PBE0-D3(BJ)/SMD//B3LYP-D4 predicts that the Si-N bond-breaking reaction in wet etching of silicon nitride by aqueous HF plus H3O⁺ (cluster model Si(NH2)3-NHSi(OH)3) (reactants plus 3 explicit H2O, preformed etchant complex conc. 1 M, associative mechanism) (remark: this method missed its lab check) has a Gibbs energy of the eighth transition state relative to the separated reactants (Si-N breaks, 25 °C) of -100.5 kJ/mol and a Gibbs free energy of the product complex relative to the separated reactants at 25 °C of -180.2 kJ mol⁻¹. r2SCAN-D4/SMD//B3LYP-D4 gives H2PO4⁻-promoted hydrolytic scission of the Si–N bond of the Si3N4 model cluster Si(NH2)2F-NHSiH3 in water (3 additional explicit water molecules, 1 M etchant, associative mechanism) (remark: this method missed its lab check) a Gibbs energy of the eighth transition state relative to the separated reactants (Si-N breaks, 25 °C) of -31.9 kJ/mol and a Gibbs free energy of the product complex relative to the separated reactants at 25 °C of -80.2 kJ mol⁻¹.